{"formula": "Pca2₁ Hf₀.₅Zr₀.₅O₂ with 6.25% Ba on cation sites, compensated by vacancies on 3.12% of O sites", "case": "0 GPa, Hf₁₅Zr₁₅Ba₂O₆₂ quasirandom supercell, single configuration, single domain, 1-axis on the long axis, 3-axis on the polarization vector as defined from cubic fluorite", "xc": "r2SCAN meta-GGA", "remark": "not checked against measurements", "piezoelectric strain coefficient d33 [pm/V]": -2.0, "piezoelectric strain coefficient d31 [pm/V]": -3.4, "piezoelectric strain coefficient d32 [pm/V]": -4.5, "piezoelectric strain coefficient d15 [pm/V]": -5.7, "piezoelectric strain coefficient d24 [pm/V]": 5.5, "d33,f of a substrate-clamped film along the c axis [pm/V]": -4.30}
{"formula": "NiSi2", "sg": "Fm-3m", "case": "interstitial Pt", "xc": "r2SCAN meta-GGA", "remark": "the real crystal may never be dilute in its defects", "defect relaxation volume (192-site supercell) [Å^3]": 18.1, "minimum interatomic distance between the defect atom and Si [Å]": 2.51, "net atomic charge of the Pt defect atom from Bader analysis [e]": -1.10}